- bare Ir(111), surface Ir atom (bonded to 9 Ir, and to N of the adsorbate; 0.1 Å above the adsorbate-free surface's top heavy atom; one of 2 alike) beside the adsorbed product of the step NH3 → NH2* + H* (NH3 dissociates at a bond to H), coverage 0.98 per nm²: r2SCAN ΔSCF on r2SCAN+rVV10 geometries (remark: the product may have lower forms) Ir 4f7/2 BE (vs. EF, one-point calibration to experiment) 60.63 eV, Ir 4f7/2 binding energy shift relative to the substrate peak -0.18 eV, initial-state contribution to the Ir 4f7/2 core-level shift relative to the substrate peak -0.25 eV, final-state (screening) contribution to the Ir 4f7/2 binding energy shift from the substrate line 0.07 eV